Calculated properties

We ran PBEsol on Ni3PtFe3Mn (010) (No. 44) (thickness t = 9.0 Å) and found that its net magnetic moment is 1.72 μB per atom.

We ran HSE06 on a neutral missing cadmium atom (4-fold site) in Cd2OS (No. 62) (pure-element reservoirs, 32-atom supercell) (remark: doubtful: it includes the strain energy of another functional's geometry) and found that its formation energy is 4.74 eV.